ZnYInGeN4 [C2] | r²SCAN | onset energy of strong light absorption (abs. coeff. 10/μm) 3.059 eV | reflectance at 589 nm 23.12 % | index of refraction at 589 nm 2.849 | 589 nm extinction coefficient 0.093 | index of refraction at 193 nm 2.132 | 193 nm extinction coefficient 1.649
rhombohedral Cl6 Cu2 La1 Tl1 [R-3] | HSE (remark: doubtful: the result may have an error that comes from the set-up or the analysis) | onset energy of strong light absorption (abs. coeff. 10/μm) 4.898 eV
monoclinic Se2 Te1 [C2] | M06-2X (remark: doubtful) | onset energy of strong light absorption (abs. coeff. 10/μm) 3.557 eV | reflectance at 589 nm 37.92 % | index of refraction at 589 nm 4.206 | 589 nm extinction coefficient 0.000 | index of refraction at 193 nm 1.087 | 193 nm extinction coefficient 3.865
orthorhombic Cd2 Se1 Te7 Zn6 [Pmm2] | M08-SO | onset energy of strong light absorption (abs. coeff. 10/μm) 4.261 eV | reflectance at 589 nm 18.75 % | index of refraction at 589 nm 2.528 | index of refraction at 193 nm 3.544
triclinic Al4 Ca1 Mg4 N8 Sr1 [P1] | v2-sregTM | onset energy of strong light absorption (abs. coeff. 10/μm) 3.565 eV | reflectance at 589 nm 17.12 % | index of refraction at 589 nm 2.412 | 589 nm extinction coefficient 0.000 | index of refraction at 193 nm 2.149 | 193 nm extinction coefficient 1.232
monoclinic Cd3 Hg3 Mg4 S2 Se8 [Pm] | TASK | onset energy of strong light absorption (abs. coeff. 10/μm) 2.811 eV | reflectance at 589 nm 19.03 % | index of refraction at 589 nm 2.522 | 589 nm extinction coefficient 0.234 | index of refraction at 193 nm 2.285 | 193 nm extinction coefficient 0.732
rhombohedral Li3 S3 Se1 V1 [R3m] | HSEsol | onset energy of strong light absorption (abs. coeff. 10/μm) 3.162 eV | reflectance at 589 nm 14.02 % | index of refraction at 589 nm 2.197 | 589 nm extinction coefficient 0.000 | index of refraction at 193 nm 1.544 | 193 nm extinction coefficient 1.871
monoclinic As2 Ba2 Ge1 [P21/c] | GGA-PBEsol | onset energy of strong light absorption (abs. coeff. 10/μm) 1.227 eV | reflectance at 589 nm 39.28 % | index of refraction at 589 nm 3.534 | 589 nm extinction coefficient 1.650 | index of refraction at 193 nm 1.212 | 193 nm extinction coefficient 1.968